Calculations on YPdCdGe2 (I-4m2, tetragonal) with r2SCAN+SOC yield an electronic DOS in a window of about ±0.2 eV centered on the Fermi energy of 0.213 states/eV per atom. With HSE06, we obtain for FeNi5 (Cmmm, orthorhombic) an electronic DOS in a window of about ±0.2 eV centered on the Fermi energy of 0.251 states/eV per atom, a spin polarization near the Fermi level of -27.27 % and a maximum local spin moment of 3.511 μB. Calculations on CaYPt2 (Fm-3m, cubic) with HSE12s+SOC yield an electronic DOS in a window of about ±0.2 eV centered on the Fermi energy of 0.388 states/eV per atom and a ⟨v_F⟩ of 8.523 10⁵ m/s. With PBEsol, we obtain for W2IrPt (Cmmm, orthorhombic) an electronic DOS in a window of about ±0.2 eV centered on the Fermi energy of 0.591 states/eV per atom, a shear modulus (VRH average) of 193.4 GPa, an E_Hill of 489.0 GPa, a direction-averaged Drude plasma frequency of 6.126 eV, a product of resistivity and electron mean free path, averaged over directions of 9.135 10⁻¹⁶ Ω m² and a ν_VRH of 0.265. Calculations on YNi2Si2 (I4/mmm, tetragonal) ((110) plane strained biaxially by +2%, remaining dimensions unchanged) with LDA yield an electronic DOS in a window of about ±0.2 eV centered on the Fermi energy of 0.652 states/eV per atom, a strain energy per atom of 12.49 meV/atom and a mean in-plane stress σ_∥ (positive = tensile) of 6.686 GPa. With r2SCAN, we obtain for SnFe3Ge2 (P6/mmm, hexagonal) (ε_[11-20] = -0.5%, uniaxial) an electronic DOS in a window of about ±0.2 eV centered on the Fermi energy of 0.538 states/eV per atom, a spin polarization near the Fermi level of -2.88 %, a maximum local spin moment of 2.400 μB, a strain energy per atom of 0.204 meV/atom and a uniaxial stress (+ tensile, − compressive) of -1.005 GPa. Calculations on Ag3CuPd2Sn2 (Amm2, orthorhombic) with HSEsol yield an electronic DOS in a window of about ±0.2 eV centered on the Fermi energy of 0.304 states/eV per atom. With PBEsol, we obtain for Ge7C3 (Imm2, orthorhombic) an electronic DOS in a window of about ±0.2 eV centered on the Fermi energy of 0.145 states/eV per atom, a shear modulus (VRH average) of 67.68 GPa, an E_Hill of 169.1 GPa, a ν_VRH of 0.249, a theoretical Vickers hardness (H_v, empirical model) of 10.22 GPa and a polycrystalline longitudinal sound velocity of 5.942 km s⁻¹. With TM, we obtain for CaFe2Al3 (P4/mmm) an electronic DOS in a window of about ±0.2 eV centered on the Fermi energy of 0.534 states/eV per atom, a spin polarization near the Fermi level of -10.87 % and a maximum local spin moment of 1.800 μB. With vdW-DF2, we obtain for Sc2AgAl (P4/mmm) an electronic DOS in a window of about ±0.2 eV centered on the Fermi energy of 0.810 states/eV per atom and a ⟨v_F⟩ of 2.914 10⁵ m/s. Calculations on Ni5Al3 (Cmmm, orthorhombic) (-1% isotropic strain within the (100) plane) with r2SCAN+rVV10 yield an electronic DOS in a window of about ±0.2 eV centered on the Fermi energy of 0.436 states/eV per atom, a strain energy per atom of 1.399 meV/atom and a mean in-plane stress σ_∥ (positive = tensile) of -2.111 GPa. Calculations on Ti2Ru2CN (Imm2, orthorhombic) with LDA yield an electronic DOS in a window of about ±0.2 eV centered on the Fermi energy of 0.625 states/eV per atom. Calculations on Ta2WCo (Fm-3m, cubic) with r2SCAN+SOC yield an electronic DOS in a window of about ±0.2 eV centered on the Fermi energy of 0.511 states/eV per atom, a maximum local spin moment of 1.461 μB and a largest absolute orbital contribution to an atom's magnetic moment of 0.100 μB. Calculations on LuScTe (P4/nmm, tetragonal) with HSE12 yield an electronic DOS in a window of about ±0.2 eV centered on the Fermi energy of 0.616 states/eV per atom. With WC, we obtain for Ti2RhSi2 (P4/mbm, tetragonal) an electronic DOS in a window of about ±0.2 eV centered on the Fermi energy of 0.567 states/eV per atom. With HSE12s, we obtain for Sn2SSe2Te (P3m1) an electronic DOS in a window of about ±0.2 eV centered on the Fermi energy of 0.139 states/eV per atom.